r²SCAN + T-matrix gives the point defect Cr_C in diamond (C) (charge state 0, 2 unpaired spins) (remark: not checked against measurements; leaves out scattering by the defect's spin or reorientation) a lowest frequency of resonant phonon scattering, identified from phase shifts, sharp or broad of 7.4 THz.
HSE06 (partly with r²SCAN force constants) + T-matrix predicts that Mg on C's site in 4H-SiC (P63mc) (4H polytype, quasi-cubic (k) C site, neutral, Mg relaxed off the site, like an interstitial beside a vacancy) (remark: not checked against measurements; from a small supercell, whose images affect the defect strongly) has a lowest frequency of resonant phonon scattering, identified from phase shifts, sharp or broad of 5.8 THz.